At the r²SCAN level, a cubic CCo₃Ta₃(1 1 0) slab (space group Fd-3m) shows a surface energy σ of 2.80 J/m².
According to r2SCAN+D4, a rhombohedral BTb(0001) slab (space group R-3m) has a surface energy σ of 0.94 J/m².
According to r2SCAN+rVV10, a rhombohedral Cs₆I₄Se(10-11) slab (space group R-3c) has a surface energy σ of 0.21 J/m².
According to r2SCAN+rVV10, an orthorhombic Ba₂La₂Se₅(1 3 0) slab (space group Cmcm) has a surface energy σ of 0.56 J/m².
According to r²SCAN, a tetragonal Ag₂CuSbTe₄(1 1 2) slab (space group I-42m) has a surface energy σ of 0.25 J/m².
According to r²SCAN, a triclinic La₂O₉W₂(1 2 0) slab has a surface energy σ of 0.68 J/m².
According to r²SCAN, the (101) surface of Co3P (space group I-4) has a surface energy σ of 1.85 J/m².
At the r2SCAN+rVV10 level, a cubic ordered CdTe₀.₂₅Se₀.₇₅(1 1 0) slab (space group P-43m) shows a surface energy σ of 0.43 J/m².
At the r²SCAN level, the (100) surface of Co14Cu (space group P42/mnm) shows a surface energy σ of 2.38 J/m².
According to r²SCAN, a hexagonal GaGeSr(11-28) slab (space group P6₃/mmc) has a surface energy σ of 0.70 J/m².
According to r²SCAN, a rhombohedral GeIn₂MgO₆(01-12) slab (space group R3) (remark: may be polar) has a surface energy σ of 1.44 J/m².
At the r²SCAN level, the (001) surface of TiNi6Ge (space group P4/mmm) (no spin) shows a surface energy σ of 2.27 J/m².
At the r²SCAN level, a tetragonal Na₁₆NbRb₈Sb₇Se₃₂(1 0 0) slab (space group I-42m) shows a surface energy σ of 0.26 J/m².
According to r²SCAN, a tetragonal CaF₄La₂S₂(1 1 4) slab (space group I4/mmm) has a surface energy σ of 0.72 J/m².
At the r²SCAN level, a monoclinic O₁₆Se₁₆SnZn₃₁(2 1 0) slab (space group C2) shows a surface energy σ of 0.50 J/m².
At the r2SCAN+rVV10 level, the (101) surface of Sc5S7 (space group C2/m) shows a surface energy σ of 0.81 J/m².
At the r²SCAN level, a tetragonal GaPtZr₄(1 0 0) slab (space group P4/mcc) shows a surface energy σ of 1.98 J/m².
According to r²SCAN, a hexagonal LaMg₂P₃Zn(20-21) slab (space group P6₃/mmc) (remark: may be polar) has a surface energy σ of 0.87 J/m².
At the r²SCAN level, a trigonal Mg₇O₁₂PbZn₄(01-11) slab (space group P3m1) shows a surface energy σ of 0.54 J/m².
At the r2SCAN+rVV10 level, a monoclinic Br₄₈Sb₁₅Tl(2 0 -1) slab (space group Cm) shows a surface energy σ of 0.13 J/m².
At the r²SCAN level, a monoclinic CdCu₂GeSSe₃(0 0 1) slab (space group Cm) (remark: may be polar) shows a surface energy σ of 0.81 J/m².
At the r²SCAN level, a cubic As₆Mg₄Rh₇(2 1 1) slab (space group Im-3m) shows a surface energy σ of 1.23 J/m².
At the GGA-PBEsol level, the (22-43) surface of C40 TiSi2 (space group P6222) shows a surface energy σ of 2.04 J/m².
At the r²SCAN level, a rhombohedral Nb₇Ni₆(0001) slab (space group R-3m) shows a surface energy σ of 2.40 J/m².